First-principles data

F₂MoO₂ (Fmm2) by HSE -> calculated band gap 4.42 eV
thortveitite-type O₇Sc₂Si₂ by HSE -> calculated band gap 6.39 eV
AsAuF₆ (R-3m) by HSE -> calculated band gap 3.03 eV
CaLiN (Pnma) by DD-r2SCANH -> calculated band gap 3.02 eV
Al₃Pa (Pm-3m) by r²SCAN -> calculated band gap 0.00 eV
VCr2Si6 (C222) by r²SCAN -> calculated band gap 0.00 eV
I₆Na₂Se (R-3) by HSE -> calculated band gap 2.33 eV
gamma-MnO(OH) (P21/c) by r2SCAN+U -> calculated band gap 1.47 eV
Mg(OH)₂·H₂O (P1) by HSE -> calculated band gap 5.94 eV
O₆PbSnZr₂ (R3m) by r2SCANh -> calculated band gap 3.62 eV
CsAu2As (Pnma) by r²SCAN -> calculated band gap 1.24 eV
CsHgP (P63/mmc) by HSE -> calculated band gap 0.00 eV
As₂LiMnZn (I-4) by r²SCAN -> calculated band gap 0.00 eV
AgBa₂ClO₂ (R-3m) by r2SCAN+rVV10 -> calculated band gap 3.02 eV
Ag₃PS₃ (R3) by r2SCANh -> calculated band gap 2.45 eV
Ag₃BiS₃ (R3c) by HSE -> calculated band gap 1.61 eV